Simulation summary

Q: What does r²SCAN+U give for P2-sodium cobalt oxide (P6_3/mmc)?
A: The m*_DOS (electrons) is 4.2 m_e, the effective DOS N_c (T = 300 K) is 2.2e+20 per cm³, the spacing of the two lowest CBs is 0.19 eV, the effective mass of holes is 3.3 m_e, the hole DOS effective mass is 11 m_e and the 300 K effective density of valence-band states N_V is 8.6e+20 per cm³.

Q: What does r²SCAN give for germanium dioxide (GeO2) (C2/m)?
A: The m*_DOS (electrons) is 0.30 m_e, the effective DOS N_c (T = 300 K) is 4.1e+18 per cm³, the spacing of the two lowest CBs is 2.83 eV, the effective mass of holes is 2.9 m_e, the hole DOS effective mass is 4.2 m_e and the 300 K effective density of valence-band states N_V is 2.1e+20 per cm³.

Q: What does r²SCAN+rVV10 give for Na2Te (Fm-3m)?
A: The m*_DOS (electrons) is 0.24 m_e, the effective DOS N_c (T = 300 K) is 2.9e+18 per cm³, the spacing of the two lowest CBs is 3.53 eV, the effective mass of holes is 1.7 m_e, the hole DOS effective mass is 6.3 m_e and the 300 K effective density of valence-band states N_V is 3.9e+20 per cm³.

Task: estimate the r²SCAN result for CsKAu2 (Amm2).
Answer: m*_DOS (electrons) 0.76 m_e, effective DOS N_c (T = 300 K) 1.7e+19 per cm³, spacing of the two lowest CBs 1.48 eV, effective mass of holes 0.41 m_e, hole DOS effective mass 0.62 m_e and 300 K effective density of valence-band states N_V 1.2e+19 per cm³

Q: What does r²SCAN give for Pb2PtF8 (C2/m)?
A: The m*_DOS (electrons) is 2.8 m_e, the effective DOS N_c (T = 300 K) is 1.2e+20 per cm³, the spacing of the two lowest CBs is 0.91 eV, the effective mass of holes is 2.1 m_e, the hole DOS effective mass is 2.1 m_e and the 300 K effective density of valence-band states N_V is 7.9e+19 per cm³.

Task: estimate the r²SCAN result for KGdP4O12 (P2_1).
Answer: m*_DOS (electrons) 47 m_e, effective DOS N_c (T = 300 K) 8e+21 per cm³, spacing of the two lowest conduction bands in the spin channel of the CBM 0.00 eV, exchange splitting between the conduction band minima of the two spin channels 1.16 eV, effective mass of holes 5.9 m_e and hole DOS effective mass 7.4 m_e

Task: estimate the r²SCAN+rVV10 result for C8H10Cu2F4N4O2 (P21/c).
Answer: m*_DOS (electrons) 8.7 m_e, effective DOS N_c (T = 300 K) 6.4e+20 per cm³, spacing of the two lowest conduction bands in the spin channel of the CBM 0.00 eV, effective mass of holes 6.9 m_e, hole DOS effective mass 11 m_e and 300 K effective density of valence-band states N_V 8.8e+20 per cm³

Task: estimate the r²SCAN+rVV10 result for CdGa2Te2Se2 (C2).
Answer: m*_DOS (electrons) 0.25 m_e, effective DOS N_c (T = 300 K) 3.2e+18 per cm³, spacing of the two lowest CBs 0.71 eV, effective mass of holes 0.40 m_e, hole DOS effective mass 0.64 m_e and 300 K effective density of valence-band states N_V 1.3e+19 per cm³

Q: What does r²SCAN+rVV10 give for C7H6Cu2I2N2 (P2_1/c)?
A: The m*_DOS (electrons) is 3.1 m_e, the effective DOS N_c (T = 300 K) is 1.4e+20 per cm³, the spacing of the two lowest CBs is 0.00 eV, the effective mass of holes is 1.4 m_e, the hole DOS effective mass is 6.6 m_e and the 300 K effective density of valence-band states N_V is 4.3e+20 per cm³.

Q: What does r²SCAN+rVV10 give for Ba6SeS5 (C2/m)?
A: The m*_DOS (electrons) is 1.1 m_e, the effective DOS N_c (T = 300 K) is 2.8e+19 per cm³, the spacing of the two lowest CBs is 0.54 eV, the effective mass of holes is 0.91 m_e, the hole DOS effective mass is 2.7 m_e and the 300 K effective density of valence-band states N_V is 1.1e+20 per cm³.

Q: What does r²SCAN+U give for AgCr3O8 (C2/m)?
A: The m*_DOS (electrons) is 11 m_e, the effective DOS N_c (T = 300 K) is 9e+20 per cm³, the spacing of the two lowest conduction bands in the spin channel of the CBM is 0.01 eV, the effective mass of holes is 5.5 m_e, the hole DOS effective mass is 6.8 m_e and the 300 K effective density of valence-band states N_V is 4.4e+20 per cm³.

Task: estimate the r²SCAN+rVV10 result for NaInTeS (Cc).
Answer: m*_DOS (electrons) 0.25 m_e, effective DOS N_c (T = 300 K) 3.2e+18 per cm³, spacing of the two lowest CBs 0.75 eV, effective mass of holes 0.86 m_e, hole DOS effective mass 1.0 m_e and 300 K effective density of valence-band states N_V 2.6e+19 per cm³